Simulation summary

- V₂Ir₃Hg [P4/mmm], in the unit cell of V₂Ir₃Zn: GGA-PBEsol density of states N(E) averaged over approximately EF ± 0.2 eV 0.861 states/eV per atom
- CrFe₃Te₄ [P4̄3m], under biaxial strain of -3% in the (001) plane: DFT-LDA density of states N(E) averaged over approximately EF ± 0.2 eV 1.457 states/eV per atom, spin polarization around the Fermi energy -33.25 %, largest atomic spin magnetic moment 2.216 Bohr magnetons
- TiTaNi₅Pt [Pmm2]: GGA-PBEsol density of states N(E) averaged over approximately EF ± 0.2 eV 1.319 states/eV per atom, Voigt–Reuss–Hill shear modulus 78.16 GPa, isotropic Young's modulus in the Voigt–Reuss–Hill (VRH) scheme 211.0 GPa, Hill-averaged Poisson ratio 0.350, longitudinal acoustic velocity (polycrystalline average) 5.284 km/s, transverse elastic wave velocity in the polycrystal 2.538 km/s
- HfNbRuNi [P4mm]: DFT-LDA (remark: doubtful) density of states N(E) averaged over approximately EF ± 0.2 eV 0.970 states/eV per atom
- Sr₂CuWO₆ [I4/m], under biaxial strain of +1.5% in the (100) plane: optB88-vdW density of states N(E) averaged over approximately EF ± 0.2 eV 0.297 states/eV per atom
- D022 VPt3 [I4/mmm], -2% uniaxial strain along [001]: GGA-PBEsol density of states N(E) averaged over approximately EF ± 0.2 eV 0.952 states/eV per atom, mean magnitude of the group velocity on the Fermi surface 2.939 10⁵ m/s, spin polarization around the Fermi energy 20.63 %, largest atomic spin magnetic moment 0.329 Bohr magnetons, total energy per atom referenced to zero strain 3.917 meV per atom, axial stress under uniaxial loading (tensile positive) -4.304 GPa; vs measured: unstrained VPt3 (phase not stated): ordered moment 1 μB (for V, 1.7 K, atomically ordered)
- Hf2TiTe6 [C2/m], +2% biaxial strain in the (100) plane, other dimensions held: r2SCAN+D3(BJ) density of states N(E) averaged over approximately EF ± 0.2 eV 0.255 states/eV per atom, total energy per atom referenced to zero strain 4.345 meV per atom, mean in-plane stress σ∥ (positive = tensile) 1.163 GPa
- SrCu₆As₂ [P4/mmm]: r²SCAN density of states N(E) averaged over approximately EF ± 0.2 eV 0.272 states/eV per atom
- Sr₂TaO₄ [I4/mmm]: MS-B86bl density of states N(E) averaged over approximately EF ± 0.2 eV 0.373 states/eV per atom
- Au3InBi [P3m1], +3% biaxial strain in the (0001) plane, other dimensions held: r²SCAN density of states N(E) averaged over approximately EF ± 0.2 eV 0.333 states/eV per atom, mean in-plane stress σ∥ (positive = tensile) 4.401 GPa
- Mn₃AsCl₂Br [Pm], under biaxial strain of -1% in the (010) plane: r²SCAN density of states N(E) averaged over approximately EF ± 0.2 eV 0.477 states/eV per atom, spin polarization around the Fermi energy -79.38 %, largest atomic spin magnetic moment 4.455 Bohr magnetons
- HgCu4S5 [I-4]: vdW-DF2 density of states N(E) averaged over approximately EF ± 0.2 eV 0.749 states/eV per atom
- ReNCl [P4/nmm]: GGA-PBEsol density of states N(E) averaged over approximately EF ± 0.2 eV 0.810 states/eV per atom, spin polarization around the Fermi energy -1.92 %, largest atomic spin magnetic moment 0.346 Bohr magnetons
- SrNiCuAu [Pm], under biaxial strain of -0.5% in the (100) plane: r²SCAN density of states N(E) averaged over approximately EF ± 0.2 eV 0.457 states/eV per atom, total energy per atom referenced to zero strain 0.397 meV per atom, mean in-plane stress σ∥ (positive = tensile) -0.549 GPa
- TaPt₆Pb [P4/mmm]: GGA-PBEsol density of states N(E) averaged over approximately EF ± 0.2 eV 0.546 states/eV per atom, Voigt–Reuss–Hill shear modulus 57.79 GPa, isotropic Young's modulus in the Voigt–Reuss–Hill (VRH) scheme 159.6 GPa, elastic stiffness coefficient c11 325.2 GPa, elastic stiffness coefficient c12 189.4 GPa, elastic stiffness coefficient c13 173.8 GPa
- Hf₄TaN₄ [I4/m]: GGA-PBEsol density of states N(E) averaged over approximately EF ± 0.2 eV 0.293 states/eV per atom, Voigt–Reuss–Hill shear modulus 155.6 GPa, isotropic Young's modulus in the Voigt–Reuss–Hill (VRH) scheme 390.0 GPa, elastic stiffness coefficient c11 514.4 GPa, elastic stiffness coefficient c12 185.9 GPa, elastic stiffness coefficient c13 111.6 GPa